With SevenNet-0 (machine-learned potential), we obtain for MgZrNi2 in Fm-3m a cell volume per atom of 15 Å³/atom. With B1WC, we obtain for Cu2HfSe3 in P21/m a photon energy at which the absorption coefficient reaches 10 μm⁻¹ of 2.407 eV, a reflectance at 589 nm of 31.65 %, an index of refraction at 589 nm of 3.541, an extinction coefficient κ (λ = 589 nm) of 0.320, an index of refraction at 193 nm of 2.133 and an extinction coefficient κ (λ = 193 nm) of 1.449. With vdW-DF3-opt2, we obtain for Pt9Ti2Zn in P4/mmm a N(E) within ~0.4 eV of E_F of 0.513 states/eV per atom. Calculations on the (10-10) surface of MoCo5 in P-62m (11.3 Å film) with LDA yield a N(E) within ~0.2 eV of E_F of 1.496 states/eV per atom, a spin polarisation near the Fermi level of -37.69 % and a maximum local spin moment of 1.427 Bohr magnetons. Calculations on ordered Sn0.5Ge6.5C in Cm with PBEsol yield a N(E) within ~0.4 eV of E_F of 0.139 states/eV per atom. Calculations on a neutral zinc antisite on the gallium site (site 3 of 3) in Ba2Ga4Ge3Zn in P-4m2 (supercell size: 30 atoms, reference: pure elements) with PET-OMAD-S (machine-learned potential) yield an E_f of 0.1 eV. With r2SCAN, we obtain for a 2D sheet of Pb8S4SeTe3 an enthalpy of mixing from the two-dimensional end members Pb2SSe and Pb2STe of the same structure type of 0.969 meV/atom. Calculations on Hf4S3Se4Te in P3m1 with HSE06+D3(BJ) yield a N(E) within ~0.4 eV of E_F of 0.146 states/eV per atom, a modulus of rigidity (Hill average) of 30.73 GPa, a modulus of elasticity (Hill average) of 74.24 GPa, an elastic stiffness coefficient c11 of 127.2 GPa, an elastic stiffness coefficient c12 of 21.38 GPa and an elastic stiffness coefficient c13 of 13.61 GPa.